Computed values

BaNi₃Ag₂ (P6/mmm, No. 191), on the lattice of BaPt3Ag2 | DFT (r2SCAN) | mean distance to the closest neighbouring atom 2.844 Å | Ni-site bond length averaged over the 8 nearest neighbours 2.778 Å
Ti₂Se (P6₃/mmc, No. 194), on the lattice of Ti2S | DFT (r2SCAN) | mean distance to the closest neighbouring atom 2.515 Å | Se-site bond length averaged over the 6 nearest neighbours 2.515 Å
Sn3S2Se (Cmcm), on the lattice of Pb3S2Se | DFT (r2SCAN) | mean distance to the closest neighbouring atom 2.651 Å | Sn-site bond length averaged over the 6 nearest neighbours 3.032 Å
LaTlSSe (P-6m2), on the lattice of YTlSSe | DFT (r2SCAN) | mean distance to the closest neighbouring atom 2.955 Å | La-site bond length averaged over the 6 nearest neighbours 2.894 Å
BeAu₂SnS₄ (I4̄, No. 82), on the lattice of BeAg2SnS4 | DFT (r2SCAN) | mean distance to the closest neighbouring atom 2.273 Å | Au-site bond length averaged over the 4 nearest neighbours 2.537 Å
ScCuOSe (P4/nmm, No. 129), on the lattice of ScCuOS | DFT (r2SCAN) | mean distance to the closest neighbouring atom 2.260 Å | Se-site bond length averaged over the 4 nearest neighbours 2.441 Å
Au2Ag (I4/mmm), on the lattice of Au2In | DFT (PBEsol) | mean distance to the closest neighbouring atom 2.817 Å | Ag-site bond length averaged over the 10 nearest neighbours 2.917 Å
Cu₂Te₂S (C2/m, No. 12), +3% biaxial strain in the (001) plane, other dimensions held | DFT (r2SCAN) | mean distance to the closest neighbouring atom 2.431 Å | shortest S nearest-neighbour distance 2.314 Å | distance from S to its farthest first-shell neighbor 2.553 Å
IrGaAl2 (Cmcm), on the lattice of CoGaAl2 | DFT (r2SCAN) | mean distance to the closest neighbouring atom 2.506 Å | Ir-site bond length averaged over the 9 nearest neighbours 2.521 Å
zinc-blende aluminium arsenide (F4̄3m, No. 216), +1% biaxial strain in the (111) plane, other dimensions held | DFT (r2SCAN) | mean distance to the closest neighbouring atom 2.467 Å | shortest Al nearest-neighbour distance 2.467 Å | distance from Al to its farthest first-shell neighbor 2.477 Å
Nb₂ZrTiN₄ (P3m1, No. 156), on the lattice of Hf2ZrTiN4 | DFT (r2SCAN) | mean distance to the closest neighbouring atom 2.215 Å | Nb-site bond length averaged over the 6 nearest neighbours 2.242 Å
MoNi (P4/nmm, No. 129), on the lattice of TaNi | DFT (r2SCAN) | mean distance to the closest neighbouring atom 2.613 Å | Mo-site bond length averaged over the 14 nearest neighbours 2.847 Å
Ti3Pt2Si (P4/mmm), on the lattice of Ti3Pt2Ga | DFT (r2SCAN) | mean distance to the closest neighbouring atom 2.751 Å | Si-site bond length averaged over the 12 nearest neighbours 2.754 Å
AgF (P63/mmc), +2.4% biaxial strain in the (0001) plane, other dimensions held | DFT (r2SCAN) | mean distance to the closest neighbouring atom 2.486 Å | shortest F nearest-neighbour distance 2.486 Å | distance from F to its farthest first-shell neighbor 2.486 Å
Zr4W (I4/m), on the lattice of Ti4W | DFT (r2SCAN) | mean distance to the closest neighbouring atom 2.716 Å | Zr-site bond length averaged over the 14 nearest neighbours 2.995 Å
moly disilicide (MoSi₂) (P4/mmm, No. 123), on the lattice of FeSi2 | DFT (r2SCAN) | mean distance to the closest neighbouring atom 2.220 Å | Mo-site bond length averaged over the 8 nearest neighbours 2.411 Å
purple plague (gold dialuminide), -1.5% biaxial strain in the (111) plane, other dimensions held | DFT (r2SCAN) | mean distance to the closest neighbouring atom 2.574 Å | shortest Al nearest-neighbour distance 2.574 Å | distance from Al to its farthest first-shell neighbor 2.585 Å
TaRu (Pmmn, No. 59), on the lattice of MoRu | DFT (PBEsol) | mean distance to the closest neighbouring atom 2.583 Å | Ta-site bond length averaged over the 12 nearest neighbours 2.744 Å
InGa3TiSb5 (R3m), on the lattice of InGa3AlSb5 | DFT (r2SCAN) | mean distance to the closest neighbouring atom 2.670 Å | Ti-site bond length averaged over the 4 nearest neighbours 2.719 Å
Co3Ga2Ge (Cmmm), +2.4% shear strain between [100] and [001] | DFT (r2SCAN) | mean distance to the closest neighbouring atom 2.434 Å | shortest Co nearest-neighbour distance 2.417 Å
HfMo₂N (Cmmm, No. 65), on the lattice of HfTi2N | DFT (r2SCAN) | mean distance to the closest neighbouring atom 2.155 Å | Mo-site bond length averaged over the 2 nearest neighbours 2.107 Å
Pt₂SSe (P4̄m2, No. 115), -3% uniaxial strain along [110], other dimensions held | hybrid DFT (HSE06) | mean distance to the closest neighbouring atom 2.335 Å | shortest S nearest-neighbour distance 2.315 Å | distance from S to its farthest first-shell neighbor 2.315 Å
HfAg₅ (P4/mmm, No. 123), +2% biaxial strain in the (001) plane, other dimensions held | DFT (r2SCAN) | mean distance to the closest neighbouring atom 2.941 Å | shortest Ag nearest-neighbour distance 2.918 Å | distance from Ag to its farthest first-shell neighbor 3.025 Å
YBS3 (C2/m), +2.25% biaxial strain in the (001) plane, other dimensions held | hybrid DFT (HSE06) | mean distance to the closest neighbouring atom 2.101 Å | shortest Y nearest-neighbour distance 2.788 Å | distance from Y to its farthest first-shell neighbor 3.066 Å
AgCuAl₂S₄ (I4̄2m, No. 121), on the lattice of AgCuAl2Se4 | DFT (r2SCAN) | mean distance to the closest neighbouring atom 2.423 Å | S-site bond length averaged over the 4 nearest neighbours 2.471 Å
Ta2AlC MAX phase (P63/mmc), +2.4% biaxial strain in the (10-10) plane, other dimensions held | DFT (r2SCAN) | mean distance to the closest neighbouring atom 2.370 Å | shortest Ta nearest-neighbour distance 2.188 Å | distance from Ta to its farthest first-shell neighbor 2.204 Å
BaSrCuO₂Se (I4/mmm, No. 139), +1.5% biaxial strain in the (001) plane, other dimensions held | DFT (r2SCAN) | mean distance to the closest neighbouring atom 2.458 Å | shortest Ba nearest-neighbour distance 2.727 Å | distance from Ba to its farthest first-shell neighbor 2.727 Å
TiS3 (Cmcm), +1.5% biaxial strain in the (010) plane, other dimensions held | r2SCAN+D3(BJ) | mean distance to the closest neighbouring atom 2.247 Å | shortest S nearest-neighbour distance 2.034 Å | distance from S to its farthest first-shell neighbor 2.675 Å
NaInSTe (Cc, No. 9), on the lattice of NaGaSTe | DFT (r2SCAN) | mean distance to the closest neighbouring atom 2.555 Å | In-site bond length averaged over the 2 nearest neighbours 2.436 Å
SrHfNiAs₂ (I4̄m2, No. 119), on the lattice of SrTiNiAs2 | DFT (r2SCAN) | mean distance to the closest neighbouring atom 2.682 Å | Hf-site bond length averaged over the 4 nearest neighbours 2.541 Å
AlBN2 (Pmc21), -3.6% biaxial strain in the (100) plane, other dimensions held | DFT (r2SCAN) | mean distance to the closest neighbouring atom 1.620 Å | shortest B nearest-neighbour distance 1.514 Å | distance from B to its farthest first-shell neighbor 1.658 Å
Ti₄Cd₃ (P6/mmm, No. 191), on the lattice of Ti4In3 | DFT (r2SCAN) | mean distance to the closest neighbouring atom 2.692 Å | Cd-site bond length averaged over the 12 nearest neighbours 2.941 Å